Simulation summary

Within HSE, alpha-sodium aluminum fluoride is found to have a calculated band gap of 9.53 eV.
Within r²SCAN+U+rVV10, Tl3CrBr3Cl2 (No. 15) is found to have a calculated band gap of 1.58 eV.
Mg2TeO5 (C2/c) was studied in HSE, where its calculated band gap equals 4.40 eV.
Within r²SCAN, the Fe-Ir compound Fe3Ir (No. 221) is found to have a calculated band gap of 0.00 eV.
Within r²SCAN+rVV10, KYZrS4 (Pmma) is found to have a calculated band gap of 1.90 eV.
LuBi2O4I (No. 123) was studied in HSE, where its calculated band gap equals 2.35 eV.
Within DD-RSH-CAM, Ca3C3Cl2 (C2/m) is found to have a calculated band gap of 2.86 eV.
Within r²SCAN, MgZnSbN3 (Cc) is found to have a calculated band gap of 1.35 eV.
Within r²SCANh, lithium strontium titanium oxide (Li2SrTiO4) (No. 82) is found to have a calculated band gap of 5.61 eV.
Within r²SCAN, La2AgHg3 (P6/mmm) is found to have a calculated band gap of 0.00 eV.
Mn2SiTe4 (No. 115) was studied in r²SCAN+rVV10, where its calculated band gap equals 0.51 eV.
sodium iron oxide (NaFe11O16) (No. 5) was studied in r²SCAN+U, where its calculated band gap equals 0.50 eV.
Within r²SCAN+D4, TiZn2 (R3m) is found to have a calculated band gap of 0.00 eV.
cesium potassium indium hydride (Cs2KInH6) (No. 225) was studied in r²SCAN, where its calculated band gap equals 2.51 eV.
potassium cadmium antimonide (K11Cd2Sb5) (No. 2) was studied in HSE, where its calculated band gap equals 1.21 eV.
Ca3SiH2 (No. 62) was studied in DD-r²SCANH, where its calculated band gap equals 1.06 eV.